HfSeS in R-3m, rhombohedral by r²SCAN → mass density 6.27 g/cc, energy above the convex hull of competing phases 5 meV/atom
Y4N2SeS2 in C2/m by r²SCAN → formation energy per atom -2.18 eV per atom
CsV3O8 in Cm, no spin by r²SCAN → volume 17.4 A^3/atom
SrMgCu in Pnma, orthorhombic by PBE → modulus of rigidity (G) 15 GPa, Young's modulus E 39 GPa
YCu4Mn3O12 in Im-3, cubic by r²SCAN → theoretical min. direct gap 0.73 eV
CaRhBi in P-62m, ion: Ca, by: vacancy by the learned potential PET-MAD (on structures that the potential relaxed and DFT didn't) → Em for Ca vacancy migration (ML potential) 1.44 eV, Ca vacancy migration barrier for 3D diffusion (machine-learning potential) 2.72 eV
CsGeF3 in R3m, rhombohedral by PBE → magnetization M 0.00 μ_B/atom
Li2CuN in Pbcm, orthorhombic by r²SCAN → high-frequency dielectric constant ε∞ (r2SCAN) 9.13